## ordered Ba0.5Sr0.5TiO3 in No. 8, +4.5% biaxial strain in the (001) plane, other dimensions held
GGA-PBEsol results
⟨d_NN⟩: 2.036 Å
smallest first-neighbour distance of oxygen: 1.842 Å
distance from O to its farthest first-shell neighbor: 2.291 Å